Computed values

MgMnGe (magnesium manganese germanide), (001) film, approx. thickness 13 Å, Ga instead of the outermost Mg; PBE; magnetic moment per atom: 0.8 Bohr magnetons per atom
Mn3Ge in Pm-3m, (111) surface, 4.1 Å film; PBEsol; magnetic moment per atom: 0.7 Bohr magnetons per atom
intermetallic PtFe, (110) film, approx. thickness 8 Å, Mn instead of the outermost Fe; PBEsol; magnetic moment per atom: 1.9 Bohr magnetons per atom
trigonal CrAsBr in P3m1, sheet, layer count 4; LDA; magnetic moment per atom: 0.7 Bohr magnetons per atom